GGA-PBEsol run on Co7H [R-3m], (0001) facet finished: work function = 5.05 eV
r2SCAN+U run on CaNiScO4 [P21/c] (remark: the magnetic order is undecided) finished: largest atomic moment = 1.61 μB, magnetisation = 0.00 T, lead of parallel spins over the best other order = 0.0 meV per magnetic atom
r²SCAN run on CaVC [Cmme] finished: density = 2.77 g/cm³, energy above competing phases = 90 meV/atom, cohesive energy = 5.13 eV/atom, states at Fermi level = 0.74 per eV per atom
r2SCAN+U run on ZnNi3FeRuO8 [R3m] finished: largest atomic moment = 3.73 μB, magnetisation = 0.00 T, lead of parallel spins over the best other order = -144 meV per magnetic atom
r²SCAN run on MnPdGe2 [Pmc21] finished: volume = 15.8 Å³/atom
r²SCAN run on Mn9Ir4Pd7 [P4mm] finished: largest atomic moment = 4.20 μB, magnetisation = 0.17 T, size of the spin polarisation at Fermi level = 7 %, lead of parallel spins over the best other order = -164 meV per magnetic atom
r²SCAN run on Sc2Ag3Ge3 [P4/mmm] finished: density = 7.26 g/cm³, energy above competing phases = 232 meV/atom, cohesive energy = 3.76 eV/atom, states at Fermi level = 0.39 per eV per atom
r²SCAN run on FeAlGe2 [Cmmm] finished: density = 6.04 g/cm³, energy above competing phases = 95 meV/atom, cohesive energy = 4.03 eV/atom, states at Fermi level = 0.30 per eV per atom
r²SCAN run on Ni4AlSi3 [P-6m2], (10-13) facet, nonmagnetic calculation finished: surface energy = 1.60 J/m2
r2SCAN+U run on BaCr2RuO6 [P312] finished: largest atomic moment = 2.54 μB, magnetisation = 0.18 T, lead of parallel spins over the best other order = -48 meV per magnetic atom
r²SCAN run on InThMo2N5 [P4/nmm] finished: magnetic moment = 0.00 μB/atom
derived from diffusion Monte Carlo on cohesion (with LDA's fixed nodes) and from the RPA on formation and cohesion (on r2SCAN's orbitals) run on alpha-BeCl2 finished: shortfall of the RPA's cohesive energy = 0.20 eV per atom
r²SCAN run on Co2In2Si3 [P4/nmm] (remark: the magnetic order is undecided) finished: largest atomic moment = 0.94 μB, magnetisation = 0.09 T, size of the spin polarisation at Fermi level = 8 %, lead of parallel spins over the best other order = 0.0 meV per magnetic atom
r²SCAN run on LaYB8 [P42/mnm] finished: density = 4.88 g/cm³, energy above competing phases = 10 meV/atom, cohesive energy = 6.39 eV/atom, states at Fermi level = 0.10 per eV per atom
r2SCAN+rVV10 run on CuAu5Se3 [P1] finished: volume = 20.7 Å³/atom
HSE run on In(NO3)3 [R-3c] finished: volume = 17.8 Å³/atom